- Be3VO4 (Pm-3m): PBEsol ρ_calc 4.049 g/cm³, avg. NN distance rNN 1.938 Å, unit-cell parameter a 3.876 Å, ⟨d⟩ from the Be site to its 6 NNs 1.938 Å
- Fe1 Ir2 Ni1 (#187): PBEsol ρ_calc 16.61 g/cm³, avg. NN distance rNN 2.538 Å, unit-cell parameter a 2.658 Å, lattice parameter c 8.150 Å, ⟨d⟩ from the Ir site to its 12 NNs 2.605 Å